Calculated properties

[GGA-PBEsol] Ca4Te3Se in Pm-3m, substitutional bismuth impurity at the calcium site (next to 2 Se and 4 Te), x_Bi = 6.25% (remark: doubtful: the moment doesn't fit the electron count, so bands are partly filled on this k-mesh): calculated largest energy gap near the Fermi level = 1.405 eV, calculated energy gap between occupied and unoccupied states = 0.000 eV